Ag2MgSnSe4 [I-4], temperature: 300; Boltzmann equation in PET-MAD, on a structure that the potential relaxed and DFT didn't; Tr(κL)/3 at 300 K (BTE, ML interatomic potential) 0.53 W m-1 K-1; highest principal lattice thermal conductivity at 300 K from the Peierls–Boltzmann equation with a machine-learned force field 0.56 W m-1 K-1; Boltzmann-transport lattice thermal conductivity κl along the poorest-conducting direction at 300 K from a machine-learned force field 0.46 W m-1 K-1; ratio of maximum to minimum directional lattice thermal conductivity at 300 K from the Boltzmann transport equation with a machine learning interatomic potential 1.22; directionally averaged lattice thermal conductivity κL of the isotopically pure crystal at 300 K from the phonon BTE with an ML potential 0.54 W m-1 K-1; mean relative phonon linewidth at 300 K (BTE, machine-learning potential) 7.42 %